DFT results

LiNbO3-type LiTaO3
functional: LDA
calculated energy band gap: 3.69 eV
observed: band gap = 4.7 eV

IrCoGeSi (space group P21), (001) surface, 9.6 Å film
functional: LDA
remark: doubtful: it includes the strain energy of another functional's geometry
surface energy per unit area: 1.97 J m-2

TaVO5(010) slab (space group P21/m, No. 11), thickness t = 3.7 Å
functional: PBE
calculated energy band gap: 1.96 eV

MoF3 (space group R-3c, No. 167), manganese replacing molybdenum (Mn_Mo), on 1 of 8 sublattice sites
functional: vdW-DF-cx
total spin magnetic moment of the cell: 3 μB
maximum site-projected spin moment: 4.507 μB